Calculated properties

Calculations on a C–Al defect pair (C_Si–Al_Si) in beta-Si3N4 (in its lowest form at each charge) with DD-r2SCAN (remark: not checked against measurements) yield a relaxation volume (charge 0) of -0.2 Å³.